Calculated properties

amorphous In-Ga-Zn-O (In:Ga:Zn = 3:2:1), O atom (bonded to 2 In and 1 Zn; 3.15 Å from the defect) at an O vacancy holding two H (charge 0; as two H on metals; the missing O was bonded to 1 In and 2 Ga; nearest metals Ga at 2.1 Å, In at 2.1 Å, Ga at 2.4 Å, Ga at 3.2 Å and In at 3.7 Å) by LAK on r²SCAN geometries (remark: such values missed their lab check; a learned potential made the glass) → ¹⁷O quadrupolar coupling constant C_Q 4.65 MHz